Simulation summary

| crystal | system | method | remark | O 1s XPS binding energy shift (initial-state approximation) referenced to the mean of all O sites in the defect-free film [eV] | O 1s BE shift (initial state only, same atom, defective minus pristine) [eV] |
|---|---|---|---|---|---|
| amorphous In-Zn oxide (In:Zn = 1:1) | O atom (bonded to 1 In and 3 Zn; 3.05 Å from the defect) at interstitial H (charge -1; as H on metal; nearest metals Zn at 1.6 Å, In at 1.9 Å, Zn at 2.2 Å, In at 3.2 Å and In at 3.2 Å) | DFT (r2SCAN) | not checked against measurements; a learned potential made the glass; usually not the lowest form at this charge; without the cell's charged background, about 0.2 eV higher per unit of positive charge; with the core hole its sign may differ | 0.21 | -0.08 |
| In$_{2}$O$_{3}$ with an amorphous structure | O atom (bonded to 4 In; 3.54 Å from the defect) at an O vacancy holding one H (charge +1; as H on metal; the missing O was bonded to 4 In; nearest metals In at 2.0 Å, In at 2.3 Å, In at 2.4 Å, In at 2.8 Å and In at 4.0 Å) | DFT (r2SCAN) | not checked against measurements; a learned potential made the glass; without the cell's charged background, about 0.2 eV higher per unit of positive charge; with the core hole its sign may differ | -0.09 | 0.07 |
| amorphous In-Zn-O with In:Zn = 5:1 | O atom (bonded to 3 In; to 4 In without the defect; 2.83 Å from the defect) at an O vacancy with one H 2.8 Å away (charge -1; as H on metal; the missing O was bonded to 2 In and 1 Zn; the metals nearest to the vacant site are In at 1.8 Å, Zn at 1.9 Å, In at 2.5 Å, Zn at 2.7 Å and In at 3.6 Å) | DFT (r2SCAN) | not checked against measurements; a learned potential made the glass; it may ionize in a larger cell; metals trap two of the electrons, and in HSE06 such forms are almost never as stable as charge +1; without the cell's charged background, about 0.2 eV higher per unit of positive charge; with the core hole its sign may differ | -0.45 | -0.21 |
| non-crystalline In–Ga–Zn oxide with [In]:[Ga]:[Zn] = 2:3:1 | O atom (bonded to 1 In, 1 Ga and 1 Zn; 3.60 Å from the defect) at an O vacancy (charge 0; the missing O was bonded to 1 In and 2 Ga; nearest metals Ga at 1.7 Å, Ga at 1.8 Å, In at 2.6 Å, In at 3.2 Å and Zn at 3.5 Å) | DFT (r2SCAN) | not checked against measurements; a learned potential made the glass; with the core hole its sign may differ | -0.77 | 0.02 |
| non-crystalline In–Ga–Zn oxide with [In]:[Ga]:[Zn] = 1:1:2 | O atom (bonded to 1 Ga and 2 Zn; to 1 In, 1 Ga and 1 Zn without the defect; 2.45 Å from the defect) at an O vacancy (charge 0; the missing O was bonded to 1 In and 2 Zn; nearest metals Zn at 1.9 Å, Zn at 2.0 Å, Ga at 2.7 Å, In at 2.7 Å and Zn at 3.5 Å) | DFT (r2SCAN) | not checked against measurements; a learned potential made the glass; with the core hole its sign may differ | 0.18 | 0.09 |
| amorphous In-Ga-O with In:Ga = 1:1 | O atom (bonded to 2 In and 1 Ga; 2.74 Å from the defect) at interstitial H (charge -1; as H on metal; nearest metals Ga at 1.7 Å, In at 1.8 Å, Ga at 2.7 Å, In at 3.1 Å and Ga at 3.3 Å) | DFT (r2SCAN) | not checked against measurements; a learned potential made the glass; usually not the lowest form at this charge; includes a lasting rearrangement of the glass; without the cell's charged background, about 0.2 eV higher per unit of positive charge; with the core hole its sign may differ | -0.16 | 0.05 |
| amorphous In-Ga-O with In:Ga = 1:2 | O atom (bonded to 1 In and 2 Ga; 3.24 Å from the defect) at an O vacancy (charge 0; the missing O was bonded to 1 In and 2 Ga; nearest metals Ga at 1.7 Å, In at 1.8 Å, Ga at 2.4 Å, Ga at 3.4 Å and Ga at 3.4 Å) | DFT (r2SCAN) | not checked against measurements; a learned potential made the glass; it may ionize in a larger cell; with the core hole its sign may differ | 0.11 | 0.04 |
| amorphous In-Zn-O with In:Zn = 2:1 | O atom (bonded to 2 In and 2 Zn; 3.45 Å from the defect) at an O vacancy (charge 0; the missing O was bonded to 4 In; nearest metals In at 1.4 Å, In at 2.0 Å, In at 2.4 Å, In at 2.8 Å and Zn at 3.7 Å) | DFT (r2SCAN) | not checked against measurements; a learned potential made the glass; with the core hole its sign may differ | 0.56 | -0.07 |
| amorphous In-Ga-O with In:Ga = 2:1 | O atom (bonded to 4 In; 3.57 Å from the defect) at an O vacancy holding one H (charge +1; as H on metal; the missing O was bonded to 2 In and 2 Ga; nearest metals Ga at 1.8 Å, In at 2.2 Å, Ga at 2.3 Å, In at 2.4 Å and Ga at 3.4 Å) | DFT (r2SCAN) | not checked against measurements; a learned potential made the glass; the structure isn't a minimum in HSE06; without the cell's charged background, about 0.2 eV higher per unit of positive charge; with the core hole its sign may differ | 0.45 | 0.09 |
| amorphous In-Ga-O with In:Ga = 1:5 | O atom (bonded to 1 In and 2 Ga; 3.15 Å from the defect) at an O vacancy (charge +2; the missing O was bonded to 1 In and 2 Ga; nearest metals Ga at 2.1 Å, In at 2.3 Å, Ga at 3.1 Å, Ga at 3.5 Å and In at 3.6 Å) | DFT (r2SCAN) | not checked against measurements; a learned potential made the glass; without the cell's charged background, about 0.2 eV higher per unit of positive charge; with the core hole its sign may differ | -0.77 | -0.03 |
| amorphous Ga-Zn oxide (Ga:Zn = 1:1) | O atom (bonded to 2 Ga and 2 Zn; 3.00 Å from the defect) at an O vacancy with one H 2.2 Å away (charge -1; as H on metal; the missing O was bonded to 1 Ga and 3 Zn; the metals nearest to the vacant site are Ga at 1.5 Å, Zn at 1.7 Å, Zn at 1.8 Å, Zn at 2.0 Å and Ga at 3.3 Å) | DFT (r2SCAN) | not checked against measurements; a learned potential made the glass; metals trap two of the electrons; without the cell's charged background, about 0.2 eV higher per unit of positive charge; with the core hole its sign may differ | 0.26 | 0.11 |
| amorphous In-Ga-O with In:Ga = 3:1 | O atom (bonded to 3 In; 2.76 Å from the defect) at an O vacancy with one H 2.6 Å away (charge -1; as H on metal; the missing O was bonded to 3 In; the metals nearest to the vacant site are In at 1.6 Å, In at 2.2 Å, In at 2.5 Å, In at 2.8 Å and Ga at 3.0 Å) | DFT (r2SCAN) | not checked against measurements; a learned potential made the glass; it may ionize in a larger cell; metals trap two of the electrons, and in HSE06 such forms are almost never as stable as charge +1; without the cell's charged background, about 0.2 eV higher per unit of positive charge; with the core hole its sign may differ | -0.07 | 0.22 |